Calculated properties

Within r2SCAN+D3(BJ), tetradymite (Bi2Te2S) (+2.25% shear strain between [1-100] and [0001]) is found to have an E_strained − E_unstrained of 0.718 meV atom⁻¹ and a shear stress of 0.297 GPa.

FeSi in Pm-3m (+1% biaxial strain in the (111) plane) was studied in PET-MAD-S 1.6 (machine-learned potential), where its E_strained − E_unstrained equals 3.095 meV atom⁻¹ and its mean in-plane normal stress in the tension-positive convention equals 4.819 GPa.

PbZrO3 in R-3 (+1% uniaxial strain along [0001]) was studied in SevenNet-0 (machine-learned potential), where its E_strained − E_unstrained equals 0.069 meV atom⁻¹ and its axial stress under uniaxial loading (tensile positive) equals 0.099 GPa.

Within PET-OMAD-S+D3(BJ) (machine-learned potential), WMo2S2Te4 in P3m1 (+2% uniaxial strain along [11-20]) is found to have an E_strained − E_unstrained of 4.052 meV atom⁻¹ and an axial stress under uniaxial loading (tensile positive) of 3.025 GPa.

Within MACE-MPA-0 (machine-learned potential), PbTe in P63/mmc (+2% uniaxial strain along [0001], other dimensions held) is found to have an E_strained − E_unstrained of 2.954 meV atom⁻¹ and an axial stress under uniaxial loading (tensile positive) of 1.308 GPa.

Within WC, InCuAl2O4 in P-6m2 (-2.25% uniaxial strain along [11-20]) is found to have an E_strained − E_unstrained of 5.186 meV atom⁻¹ and an axial stress under uniaxial loading (tensile positive) of -6.977 GPa.

MgHg5Te6 in P3m1 (+1.5% uniaxial strain along [11-20], other dimensions held) was studied in r²SCAN, where its E_strained − E_unstrained equals 1.330 meV atom⁻¹ and its axial stress under uniaxial loading (tensile positive) equals 0.828 GPa.

Fe2B in I4/mcm (-1.2% biaxial strain in the (001) plane) was studied in r2SCAN+rVV10 (remark: doubtful), where its E_strained − E_unstrained equals 3.554 meV atom⁻¹ and its mean in-plane normal stress in the tension-positive convention equals -5.586 GPa.

Mn3Cr5Fe3Si5 in R3m (-1.5% biaxial strain in the (0001) plane) was studied in PET-OMat-S (machine-learned potential), where its E_strained − E_unstrained equals 6.032 meV atom⁻¹ and its mean in-plane normal stress in the tension-positive convention equals -5.792 GPa.

NiPtO4 in P-3m1 (-3% uniaxial strain along [0001]) was studied in rVV10, where its E_strained − E_unstrained equals 1.675 meV atom⁻¹ and its axial stress under uniaxial loading (tensile positive) equals -1.693 GPa.

Pb4Ge3Sn in Cmm2 (+1% biaxial strain in the (100) plane) was studied in r²SCAN (remark: doubtful), where its E_strained − E_unstrained equals 1.103 meV atom⁻¹.

LaMnPtGe2 in I-4m2 (-3% biaxial strain in the (001) plane) was studied in PET-OMat-S (machine-learned potential), where its E_strained − E_unstrained equals 14.13 meV atom⁻¹ and its mean in-plane normal stress in the tension-positive convention equals -3.900 GPa.

PdSe2 in P21/c (-3% biaxial strain in the (010) plane) was studied in rVV10, where its E_strained − E_unstrained equals 13.63 meV atom⁻¹ and its mean in-plane normal stress in the tension-positive convention equals -3.269 GPa.

orthorhombic ZnGeN2 in Pna21 (+2% uniaxial strain along [001]) was studied in PET-MAD-S 1.6 (machine-learned potential), where its E_strained − E_unstrained equals 4.716 meV atom⁻¹ and its axial stress under uniaxial loading (tensile positive) equals 6.730 GPa.

Within EAM (force field), Ti2Fe in I4/mmm (+1.5% biaxial strain in the (110) plane, other dimensions held) (remark: doubtful: it relaxed to a cell whose proportions differ from the given one's by over 8%) is found to have an E_strained − E_unstrained of 6.238 meV atom⁻¹ and a mean in-plane normal stress in the tension-positive convention of 4.238 GPa.

Within PET-OMat-S (machine-learned potential), LaNiRhSn2 in P4/nmm (-3% biaxial strain in the (001) plane) is found to have an E_strained − E_unstrained of 13.00 meV atom⁻¹ and a mean in-plane normal stress in the tension-positive convention of -3.386 GPa.

Within PET-OMat-S (machine-learned potential), AuInGeSe2S2 in C2 (+0.8% uniaxial strain along [100]) is found to have an E_strained − E_unstrained of 0.384 meV atom⁻¹ and an axial stress under uniaxial loading (tensile positive) of 0.564 GPa.

Within GFN1-xTB (tight binding), Ru7Co in Fm-3m (+0.8% biaxial strain in the (001) plane) is found to have an E_strained − E_unstrained of 2.585 meV atom⁻¹ and a mean in-plane normal stress in the tension-positive convention of 2.971 GPa.

Within MACE-MPA-0 (machine-learned potential), W2Si3C5 in Imm2 (-3% uniaxial strain along [010]) is found to have an E_strained − E_unstrained of 6.446 meV atom⁻¹ and an axial stress under uniaxial loading (tensile positive) of -5.988 GPa.

Ba2LaNbO6 in C2/m (-3% uniaxial strain along [010]) was studied in r²SCAN, where its E_strained − E_unstrained equals 7.109 meV atom⁻¹ and its axial stress under uniaxial loading (tensile positive) equals -4.552 GPa.

Ti6CoPt in I4/mmm (+2% biaxial strain in the (001) plane) was studied in HSE06, where its E_strained − E_unstrained equals 7.802 meV atom⁻¹ and its mean in-plane normal stress in the tension-positive convention equals 4.266 GPa.

Sn2As2Se5 in P-3m1 (+3% shear strain between [1-100] and [0001]) was studied in r2SCAN+D3(BJ), where its E_strained − E_unstrained equals 1.362 meV atom⁻¹ and its shear stress equals 0.488 GPa.

Mn3Rh in P-4m2 (+5.4% shear strain between [001] and [110]) was studied in MACE-MPA-0 (machine-learned potential), where its E_strained − E_unstrained equals 15.15 meV atom⁻¹ and its shear stress equals 7.052 GPa.

Within PET-MAD-S 1.6 (machine-learned potential), V2GaC MAX phase (+0.5% uniaxial strain along [1-100]) is found to have an E_strained − E_unstrained of 0.214 meV atom⁻¹ and an axial stress under uniaxial loading (tensile positive) of 1.203 GPa.